First-principles data

With HISS, we obtain for S_N at an interfacial N dangling bond with Si2Ga back-bonds in Si<sub>3</sub>N<sub>4</sub> on the polar faces of GaN (1.4 Å inside the a-Si<sub>3</sub>N<sub>4</sub> layer, measured from interface 1 with the Ga-face (0001) of GaN) (remark: one site in one model; shallow levels aren't counted) a charge state stable throughout the band gap of GaN of 0.00 e.
With HSE06 hybrid DFT, we obtain for Ga_Al near the Al<sub>2</sub>O<sub>3</sub>/GaN(0001) interface (a-Al<sub>2</sub>O<sub>3</sub>/GaN(0001) Ga-face, interface 1, 2.2 Å into the a-Al<sub>2</sub>O<sub>3</sub>, site bonded to 5 O) (remark: one site in one model; shallow levels aren't counted; includes a wider rearrangement of the stack) a charge state stable throughout the band gap of GaN of 0.00 e.
Calculations on a Ga dangling bond (backed by three N) with added NH2 near the interface of Al2SiO5 on GaN(0001) (at a depth of 0.8 Å in GaN, measured from interface 1 between its Ga face (0001) and Al<sub>2</sub>SiO<sub>5</sub>) with TASK (remark: one site in one model; shallow levels aren't counted; a lower structure may be missing; the passivant also bonds to other atoms; its depth differs with its charge) yield a charge state stable throughout the band gap of GaN of 0.00 e.
With r2SCAN meta-GGA, we obtain for an N dangling bond backed by three Ga, with the N replaced by Se, near the HfO<sub>2</sub>/GaN(0001) interface (at a depth of 1.2 Å in GaN, measured from interface 2 between its N face (000-1) and HfO<sub>2</sub>) (remark: one site in one model; shallow levels aren't counted) a charge state stable throughout the band gap of GaN of 0.00 e.